[DFT (r2SCAN)] a-InGaZnO4 (cooling rate 270 K/ps), In atom (bonded to 4 O; to 5 O without the defect; 1.77 Å from the defect) at an O vacancy holding one H (charge -1; as H on metal; the missing O was bonded to 1 In and 3 Zn; nearest metals In at 1.6 Å, In at 1.8 Å, Zn at 2.0 Å, Zn at 3.6 Å and In at 3.9 Å) (remark: such values missed their lab check, which had only other elements; a learned potential made the glass; metals trap two of the electrons, and in HSE06 such forms are almost never as stable as charge +1; includes a lasting rearrangement of the glass): quadrupole coupling constant C_Q of ¹¹⁵In = -216 MHz, EFG tensor asymmetry = 0.88